Calculations on C6H6 on Cu(111) with rev-vdW-DF2 yield a zero-point energy change on adsorption (ΔZPE) of 0.01 eV, a total net Bader charge summed over the adsorbate atoms of 0.03 e, a work-function difference between the surface with and without the adsorbate, one adsorbate per 0.9 nm² of -0.70 eV and a highest adsorbate normal-mode frequency (harmonic approximation) of 3092 1/cm.

With rev-vdW-DF2, we obtain for CH2CCHCCH(ads) on Al-terminated CuAl2(001), θ phase a zero-point energy change on adsorption (ΔZPE) of 0.06 eV, a total net Bader charge summed over the adsorbate atoms of -2.98 e, a work-function difference between the surface with and without the adsorbate, one adsorbate per 1.46 nm² of 0.07 eV and a highest adsorbate normal-mode frequency (harmonic approximation) of 3031 1/cm.

With rev-vdW-DF2, we obtain for surface-bound MoO2Cl on silicon-terminated Mo3Si(110) a zero-point energy change on adsorption (ΔZPE) of 0.04 eV, a total net Bader charge summed over the adsorbate atoms of -1.82 e, a work-function difference between the surface with and without the adsorbate, one adsorbate per 1.35 nm² of 0.63 eV and a highest adsorbate normal-mode frequency (harmonic approximation) of 637 1/cm.

With rev-vdW-DF2, we obtain for MoO2I on Mo(110) (remark: a bond is so stretched that an adsorbate may be little more than its pieces; some starts fell apart, so it may be short-lived) a zero-point energy change on adsorption (ΔZPE) of 0.02 eV, a total net Bader charge summed over the adsorbate atoms of -2.11 e, a work-function difference between the surface with and without the adsorbate, one adsorbate per 1.12 nm² of -0.48 eV and a highest adsorbate normal-mode frequency (harmonic approximation) of 459 1/cm.

With rev-vdW-DF2, we obtain for HN(CH3)2 adsorbed on Al/Co-terminated CoAl(110) a zero-point energy change on adsorption (ΔZPE) of 0.07 eV, a total net Bader charge summed over the adsorbate atoms of 0.05 e, a work-function difference between the surface with and without the adsorbate, one adsorbate per 0.91 nm² of -1.07 eV and a highest adsorbate normal-mode frequency (harmonic approximation) of 3307 1/cm.

With rev-vdW-DF2, we obtain for cyclo[CH2CH2CH2CH2CHCH] adsorbed on Si-terminated C49-TiSi2(021) (axes a < c < b) a zero-point energy change on adsorption (ΔZPE) of 0.02 eV, a total net Bader charge summed over the adsorbate atoms of -1.13 e, a work-function difference between the surface with and without the adsorbate, one adsorbate per 1.36 nm² of -0.55 eV and a highest adsorbate normal-mode frequency (harmonic approximation) of 2968 1/cm.

Calculations on CHCCHCO adsorbed on Co(0001) with rev-vdW-DF2 yield a zero-point energy change on adsorption (ΔZPE) of 0.03 eV, a total net Bader charge summed over the adsorbate atoms of -1.25 e, a work-function difference between the surface with and without the adsorbate, one adsorbate per 0.85 nm² of -0.35 eV and a highest adsorbate normal-mode frequency (harmonic approximation) of 3033 1/cm.

Calculations on the adsorption system BH2OC(CF3)(CHC(CF3)(O)) on iridium (211) with rev-vdW-DF2 (remark: a bond is so stretched that an adsorbate may be little more than its pieces; some starts fell apart, so it may be short-lived) yield a zero-point energy change on adsorption (ΔZPE) of -0.12 eV, a total net Bader charge summed over the adsorbate atoms of -0.29 e, a work-function difference between the surface with and without the adsorbate, one adsorbate per 1.82 nm² of 0.14 eV and a highest adsorbate normal-mode frequency (harmonic approximation) of 3035 1/cm.

With rev-vdW-DF2, we obtain for BHF2 adsorbed on Ru(0001) a zero-point energy change on adsorption (ΔZPE) of -0.05 eV, a total net Bader charge summed over the adsorbate atoms of -0.31 e, a work-function difference between the surface with and without the adsorbate, one adsorbate per 1.02 nm² of 0.18 eV and a highest adsorbate normal-mode frequency (harmonic approximation) of 1780 1/cm.

With rev-vdW-DF2, we obtain for SiI2* on the Ni-terminated δ-Ni2Si(100) surface (axes b < a < c) (remark: a bond is so stretched that an adsorbate may be little more than its pieces) a zero-point energy change on adsorption (ΔZPE) of 0.02 eV, a total net Bader charge summed over the adsorbate atoms of 0.04 e, a work-function difference between the surface with and without the adsorbate, one adsorbate per 1.05 nm² of -0.08 eV and a highest adsorbate normal-mode frequency (harmonic approximation) of 290 1/cm.

Calculations on CF2O on Rh(111) with rev-vdW-DF2 yield a zero-point energy change on adsorption (ΔZPE) of -0.01 eV, a total net Bader charge summed over the adsorbate atoms of -0.64 e, a work-function difference between the surface with and without the adsorbate, one adsorbate per 1.01 nm² of 0.43 eV and a highest adsorbate normal-mode frequency (harmonic approximation) of 1018 1/cm.

Calculations on SiH3CH3 on (010)-oriented NiSi with a mixed Ni/Si terminating layer (crystal axes chosen so that b < a < c) with rev-vdW-DF2 yield a zero-point energy change on adsorption (ΔZPE) of 0 eV, a total net Bader charge summed over the adsorbate atoms of -0.02 e, a work-function difference between the surface with and without the adsorbate, one adsorbate per 1.16 nm² of -0.33 eV and a highest adsorbate normal-mode frequency (harmonic approximation) of 3020 1/cm.

With rev-vdW-DF2, we obtain for surface-bound CH3CH2CH3 on silicon-terminated NbSi2(10-12) a zero-point energy change on adsorption (ΔZPE) of 0.01 eV, a total net Bader charge summed over the adsorbate atoms of -0.04 e, a work-function difference between the surface with and without the adsorbate, one adsorbate per 1.53 nm² of -0.07 eV and a highest adsorbate normal-mode frequency (harmonic approximation) of 2998 1/cm.

With rev-vdW-DF2, we obtain for Al(CH3)2Cp adsorbed on Al/Ir-terminated IrAl(110) a zero-point energy change on adsorption (ΔZPE) of 0.04 eV, a total net Bader charge summed over the adsorbate atoms of 0.03 e, a work-function difference between the surface with and without the adsorbate, one adsorbate per 1.02 nm² of -0.96 eV and a highest adsorbate normal-mode frequency (harmonic approximation) of 3067 1/cm.

Calculations on SiClF3(ads) on the mixed Mo–Si termination of tetragonal MoSi2(110) with rev-vdW-DF2 yield a zero-point energy change on adsorption (ΔZPE) of 0.02 eV, a total net Bader charge summed over the adsorbate atoms of -0.07 e, a work-function difference between the surface with and without the adsorbate, one adsorbate per 1.25 nm² of -0.17 eV and a highest adsorbate normal-mode frequency (harmonic approximation) of 968 1/cm.

Calculations on (110)-oriented NiAl with Al(CH3CH(CH2)CH3)2Cl adsorbed on its Al/Ni-terminated surface with rev-vdW-DF2 yield a zero-point energy change on adsorption (ΔZPE) of -0.04 eV, a total net Bader charge summed over the adsorbate atoms of -0.24 e, a work-function difference between the surface with and without the adsorbate, one adsorbate per 1.64 nm² of -0.07 eV and a highest adsorbate normal-mode frequency (harmonic approximation) of 3020 1/cm.

With rev-vdW-DF2, we obtain for SiBr(CH3)3 on W(110) a zero-point energy change on adsorption (ΔZPE) of 0 eV, a total net Bader charge summed over the adsorbate atoms of 0.00 e, a work-function difference between the surface with and without the adsorbate, one adsorbate per 1.14 nm² of -1.19 eV and a highest adsorbate normal-mode frequency (harmonic approximation) of 3034 1/cm.

With rev-vdW-DF2, we obtain for surface-bound MoOI4 on silicon-terminated Mo5Si3(110) (remark: some starts fell apart, so it may be short-lived) a zero-point energy change on adsorption (ΔZPE) of 0.03 eV, a total net Bader charge summed over the adsorbate atoms of -1.50 e, a work-function difference between the surface with and without the adsorbate, one adsorbate per 1.01 nm² of 0.39 eV and a highest adsorbate normal-mode frequency (harmonic approximation) of 675 1/cm.

With rev-vdW-DF2, we obtain for AlBr3 on Al-terminated γ-TiAl(110) a zero-point energy change on adsorption (ΔZPE) of 0 eV, a total net Bader charge summed over the adsorbate atoms of -1.30 e, a work-function difference between the surface with and without the adsorbate, one adsorbate per 1.37 nm² of 0.46 eV and a highest adsorbate normal-mode frequency (harmonic approximation) of 317 1/cm.

With rev-vdW-DF2, we obtain for Ti(C6H6)2 on the mixed nitrogen/titanium-terminated TiN (100) surface a zero-point energy change on adsorption (ΔZPE) of 0 eV, a total net Bader charge summed over the adsorbate atoms of -0.25 e, a work-function difference between the surface with and without the adsorbate, one adsorbate per 1.34 nm² of -0.23 eV and a highest adsorbate normal-mode frequency (harmonic approximation) of 3115 1/cm.

Calculations on CH3CCH adsorbed on Co/Si-terminated CoSi2(110) with rev-vdW-DF2 yield a zero-point energy change on adsorption (ΔZPE) of 0.09 eV, a total net Bader charge summed over the adsorbate atoms of -1.44 e, a work-function difference between the surface with and without the adsorbate, one adsorbate per 1.21 nm² of -0.34 eV and a highest adsorbate normal-mode frequency (harmonic approximation) of 2995 1/cm.

With rev-vdW-DF2, we obtain for CH3CN on the mixed cobalt/silicon-terminated CoSi (100) surface a zero-point energy change on adsorption (ΔZPE) of 0.04 eV, a total net Bader charge summed over the adsorbate atoms of -0.68 e, a work-function difference between the surface with and without the adsorbate, one adsorbate per 1.17 nm² of -0.60 eV and a highest adsorbate normal-mode frequency (harmonic approximation) of 3030 1/cm.

With rev-vdW-DF2, we obtain for SiCl3N(CH3)2 adsorbed on the Si-terminated (112) surface of tetragonal WSi2 a zero-point energy change on adsorption (ΔZPE) of 0.04 eV, a total net Bader charge summed over the adsorbate atoms of -0.03 e, a work-function difference between the surface with and without the adsorbate, one adsorbate per 1.24 nm² of -0.78 eV and a highest adsorbate normal-mode frequency (harmonic approximation) of 3037 1/cm.

Calculations on SiHCl3 adsorbed on Si-terminated MnP-type RhSi(011) (axes b < a < c) with rev-vdW-DF2 yield a zero-point energy change on adsorption (ΔZPE) of -0.01 eV, a total net Bader charge summed over the adsorbate atoms of -0.04 e, a work-function difference between the surface with and without the adsorbate, one adsorbate per 1.58 nm² of 0.01 eV and a highest adsorbate normal-mode frequency (harmonic approximation) of 1976 1/cm.